Simulation summary

We ran r2SCAN+U on monoclinic Co4Cu4Sr7BaO24 in Cm and found that its Ba 5d PDOS at E_F (states/eV/Ba atom) is 0.027, its Sr 4d PDOS at E_F (states/eV/Sr atom) is 0.026, its Cu 3d PDOS at E_F (states/eV/Cu atom) is 0.38, its Co 3d PDOS at E_F (states/eV/Co atom) is 0.25 and its O 2p PDOS at E_F (states/eV/O atom) is 0.65. We ran r2SCAN+U on orthorhombic TiCr2La2BaO9 in Cmmm and found that its a-axis hole mass m_h,a is 2.9 m_0, its hole mass parallel to the c-axis is 4.9 m_0 and its m*_h,b is 6.3 m_0. When monoclinic Ga2Ca3P4 in C2/c is calculated with DFT-r2SCAN, the ∂E_g/∂p is -19.5 meV/GPa, the computed dE_g/d ln V is 1.16 eV, the computed hydrostatic deformation potential of the lowest direct gap (dE/d ln V) is 2.02 eV and the K is 59.7 GPa. We ran DFT-r2SCAN on monoclinic Ru3CrTa6 in P21/m and found that its number of 5d electrons per tantalum atom in filled states is 3.9, its occupied Ta 5d band center relative to the Fermi level is -2.76 eV, its number of 3d electrons per chromium atom in filled states is 5.2, its occupied Cr 3d band center relative to the Fermi level is -1.67 eV, its number of 4d electrons per ruthenium atom in filled states is 7.3 and its occupied Ru 4d band center relative to the Fermi level is -3.37 eV. We ran DFT-r2SCAN on Sr2CoScAsO3 in P4/nmm and found that its principal component of the electric field gradient at the cobalt site is -3.75 ×10²¹ V/m², its EFG asymmetry parameter η at the Co site is 0.00, its magnitude of the Co quadrupole coupling constant is 38.1 MHz, its highest ν_NQR(Co) is 8.15 MHz, its principal component of the electric field gradient at the scandium site is 6.15 ×10²¹ V/m² and its EFG asymmetry parameter η at the Sc site is 0.00. We ran DFT-HSE06 on C11H17CdCl2N3 in P-1 and found that its computed electronic band gap is 3.56 eV. When orthorhombic AgKF3 in Pnma is calculated with DFT-r2SCAN, the electron DOS effective mass is 5.1 m_0, the effective conduction band density of states (300 K) is 2.9e+20 cm⁻³, the energy separation to the next conduction band of the same spin is 0.00 eV, the effective mass of a hole (m*_h) is 1.4 m_0, the hole DOS mass m_dh is 2.4 m_0 and the effective valence band density of states (300 K) is 9.5e+19 cm⁻³. When tetragonal VK2RbO4 in I-42m is calculated with DFT-r2SCAN, the r2SCAN E_g w/o SOC is 4.27 eV.